Simulation summary

## monoclinic Hf4 Sn1 Zn1 (010) surface [C2/m], thickness t = 7.3 Å
DFT-PBEsol results
density of states within about 0.2 eV of the Fermi level: 0.906 states/eV per atom

## orthorhombic ordered Ge0.5Si0.5O2 [F222]
DFT (r2SCAN) results
mean electron effective mass: 0.41 electron masses